Computed values

Crystal & System & Functional & Remark & Mean Ga–host bond length in the third atomic layer (under a dimer row) [Å] & Mean nearest-neighbour Ga–host distance in the fourth atomic layer, below a dimer row [Å] \\
\hline
clean Si(001)-(2×1) under +3.0% biaxial strain & neutral Ga atom on Si's site, 2.51 nm² cell & r2SCAN+rVV10 & a bare dimer is flat rather than buckled in some state; includes a rearrangement of the surface; on this stretched face a flat dimer may be lower; the reference has a trapped carrier, so it depends on that one's depth & 2.58 & 2.69 \\